Calculated properties

bare (111) surface of cubic bixbyite In2O3, surface In atom (bonded to 5 O, and to F of the adsorbate; 1.2 Å below the adsorbate-free surface's top heavy atom; one of 2 alike) beside reacted WF6 (split into F5W (on In and O) and F (on In)), θ = 0.56 nm⁻²; HSE06 ΔSCF on r2SCAN+rVV10 geometries (remark: its lab check passed, but had no case like this; other products may be lower); In 3d5/2 relative binding energy (substrate line set to zero) 0.23 eV